Simulation summary

Within PBEsol+DMFT, a bismuth dopant on a selenium site (BiSe) (site 1 of 3) in Ag₂MnSbSe₄ [Pmn2₁, #31] (with 6.25% bismuth) is found to have a largest lasting moment of a d shell in the paramagnet of 4.292 μB and a largest instantaneous moment of a d shell of 4.356 μB.
Within HSE06, the (101̄0) surface plane of CoPtCu₄ [P3̄m1, #164] (film 9.0 angstroms in thickness) (remark: doubtful: it includes the strain energy of another functional's geometry) is found to have a surface energy of 1.54 J/m².
Within HSE06, YCoC [P4₂/mmc, #131] is found to have a density of states within about 0.4 eV of the Fermi level of 0.214 states/eV per atom, a spin polarisation near the Fermi level of 21.71 % and a largest spin moment on one atom of 1.855 μB.
MnRhP [Pnma, #62] was studied in HSE06, where its density of states within about 0.4 eV of the Fermi level equals 0.267 states/eV per atom, its spin polarisation near the Fermi level equals -5.30 % and its largest spin moment on one atom equals 3.827 μB.
A manganese dopant on an iridium site (MnIr) in ZrIrCoZn [F4̄3m, #216] (sublattice concentration 1/8) was studied in r²SCAN+rVV10, where its spin polarisation near the Fermi level equals -7.24 % and its largest spin moment on one atom equals 3.487 μB.
A neutral tantalum-on-molybdenum antisite defect (TaMo) (next to 4 Mo and 4 Ta) in Ta₅Mo₃ [Pmm2, #25] (32-atom host supercell, Mo-rich regime) was studied in PBEsol, where its defect formation energy equals 0.37 eV.
An ultrathin sheet of BiRhBr₆ [C2, #5] (1 monolayer) was studied in rVV10, where its ionization potential equals 6.49 eV.
An oxygen dopant on a nitrogen site (ON) in TiTaN [P3m1, #156] (sublattice concentration 1/9) was studied in MACE-MPA-0 (machine-learned potential), where its substitution energy equals -1.12 eV.
A titanium dopant on an iridium site (TiIr) in IrO₂ (iridium dioxide) [P4₂/mnm, #136] (sublattice concentration 1/8) was studied in r2SCAN, where its density of states within about 0.4 eV of the Fermi level equals 0.419 states/eV per atom.
Within PBEsol, the (100) surface plane of Ba₂MnO₄ [I4/mmm, #139] (film 9.8 angstroms in thickness) (remark: not the ground state) is found to have a surface energy of 0.96 J/m².
Within MACE-MPA-0 (machine-learned potential), VIrAl₂ [Fm3̄m, #225] is found to have a longitudinal speed of sound in a polycrystal of 5.461 km/s, a transverse speed of sound in a polycrystal of 2.929 km/s and an elastic Debye temperature of 406.6 K.
Within r2SCAN, a lead dopant on a tin site (PbSn) (next to 6 Nb and 6 Sn) in TiNbCSn [P6̄m2, #187] (sublattice concentration 1/8) is found to have a substitution energy of 0.64 eV.
Within r2SCAN, the (001) surface of MgAu8Ga2 [C2/m] (12.4 Å film) (remark: doubtful: it includes the strain energy of another functional's geometry) is found to have a surface energy of 0.79 J/m².
Ca3YZr2N6 [C2/m] was studied in HISS, where its computed band gap equals 0.00 eV.
Within LDA, Zn8S3Se2Te3 [Pm] is found to have a computed widest gap near the Fermi level of 0.676 eV and a computed gap between filled and empty levels of 0.676 eV.
A neutral zinc vacancy (VZn) (site 2 of 2) in NiCu₇Zn₄ [P1̄, #2] (cell size N_atoms = 24) was studied in HSE12s, where its density of states within about 0.4 eV of the Fermi level equals 0.244 states/eV per atom.
The (111) surface plane of Ti₆CSb₂ [Fm3̄m, #225] (film 14.3 angstroms in thickness) was studied in PET-MAD-S 1.6 (machine-learned potential), where its surface energy equals 1.35 J/m².
Within r2SCAN, the (010) surface plane of AgCd₂GaSe₄ [Cm, #8] (film 8.4 angstroms in thickness) is found to have an ionization potential of 5.75 eV.
The (100) surface plane of Sc₅SnTe₅ [C2/m, #12] (film 18.4 angstroms in thickness) was studied in HSE06, where its computed band gap equals 0.00 eV.
Within SCAN+rVV10, Al5InGa2Te2Se6 [Pm] (remark: doubtful: it includes the strain energy of another functional's geometry) is found to have an energy of mixing from In3GaTeSe3 and Al3GaTeSe3 in the R3m structure of -3.350 meV/atom.
Within rev-vdW-DF2, an ultrathin sheet of HfSSe is found to have an ionization potential of 6.05 eV.
The (100) surface plane of Ti₂Te [I4/mmm, #139] (film 8.7 angstroms in thickness) was studied in HISS, where its work function equals 3.71 eV.
Within r²SCAN+D3(BJ), the (100) surface plane of SrAg₂GaS₄ [I4̄2m, #121] (film 6.7 angstroms in thickness) (remark: doubtful: it includes the strain energy of another functional's geometry) is found to have a surface energy of 0.62 J/m².
A thin film exposing the (100) face of ScAu₈Ag₂ (approximately 14 Å thick, indexed in the unit cell of the ordered structure) was studied in PBEsol, where its lattice constant a equals 4.066 Å, its lattice constant b equals 6.477 Å, its mean distance to the nearest neighbour equals 2.809 Å and its height between the outermost atoms equals 13.17 Å.